| Compound | Symmetry | Case | Method | Remark | Result |
|---|---|---|---|---|---|
| Al2PZr6 | P-62m | - | MACE-MPA-0 (machine-learned potential) | without LO-TO splitting | highest zone-center phonon frequency 258 cm-1 |
| Ag4F13Ga2Mg2O | P1 | near pair | r²SCAN | - | net spin moment of the cell 2 μB; largest spin moment on one atom 0.537 μB |
| La2Pt3IrSn4 | C222 | neutral La vacancy, 30-atom cell, from the pure elements | MACE-MPA-0 (machine-learned potential) | - | formation energy 3.83 eV |
| Ta2WSe4Te2 | P3m1 | As substituting for Se (site 2 of 4), 1 in 16 | HSE06 | doubtful: it includes the strain energy of another functional's geometry | substitution energy 1.68 eV |
| KLuO2 (11-20) surface | P63/mmc | t_film = 5.0 Å | r2SCAN+D3(BJ)-ATM | - | surface energy 1.49 J/m2 |
| Co4Ga3Mg (11-20) surface | R-3m | t_film = 10.1 Å | HISS | doubtful: it includes the strain energy of another functional's geometry | surface energy 2.18 J/m2 |
| CoNiW2 (010) surface | C2/m | t_film = 8.3 Å | PBEsol | - | work function 4.17 eV |
| Ge2MgSrZn (100) surface | I-4m2 | t_film = 6.6 Å | r²SCAN | doubtful | density of states within about 0.2 eV of the Fermi level 0.435 states/eV per atom |